First-principles data

Crystal & System & Method & Remark & Result \\
\hline
Si(100)-(2×1), with one H on each dimer atom & reaction Si-H* + PO(OMe)3 → Si-PO(OMe)2* + MeOH (ligand exchange on a hydrogen-ended surface), 1.18 nm² cell & HSE06-D3(BJ)//r²SCAN+rVV10 with a ωB97M-V cluster correction & not checked against measurements & initial-state adsorption energy ΔE$_{ads}$ (negative if energetically favourable) -0.58 eV; net energy change from isolated reactants to isolated products 0.31 eV; ΔE (separated reactants → adsorbed products, before desorption) 0.05 eV; energy cost of releasing the product molecule from the surface into the gas phase 0.26 eV \\
a-SiO$_{2}$ with a free-OH surface coverage of 1.4 groups/nm² & etch step (*O)3Si(OH) + HCl(g) → (*O)2SiCl(OH) + *OH (HCl breaking the Si-O back bond), at the Si that starts bonded to O at 1.62, O at 1.63, O at 1.65 and O at 1.66 Å, whose 1.66 Å bond breaks, 1.45 nm² cell & HSE06-D3(BJ)//r²SCAN+rVV10 with a ωB97M-V cluster correction & not checked against measurements; one patch of a glass that a learned potential made; one site of one small amorphous model; the surface is metastable, as it has a lower form & binding energy of the reactant to the surface (negative if bound) -0.37 eV; product energy minus the sum of the isolated reactant energies -1.39 eV \\
otherwise H-terminated Ge(001)-(2×1) & reaction Ga(C2H5)3(g) → Ga(C2H5)2* + C2H5* (dissociative adsorption) at the two atoms of one dimer (bare Ge and bare Ge), 2.56 nm² cell & r²SCAN+rVV10 & not checked against measurements & binding energy before reaction (negative if bound) -1.02 eV; reaction energy with the separated reactants as the zero of energy, to the product -2.50 eV \\